DFT results

At the DFT-r2SCAN level, Se on Si's site at the perfect 60° dislocation in Si in Fd-3m (Burgers vector 1/2⟨110⟩, line along ⟨110⟩, glide plane (111), core structure: glide set, with a 5/7 ring and its core atoms paired along the line, one defect per 15.4 Å of line) (remark: this method missed its lab check; the clean dislocation would itself be charged) shows a dislocation binding energy with the Fermi level at the middle of the band gap, positive if attractive, defect charge +1 in the bulk and 0 at the dislocation core of 1.32 eV.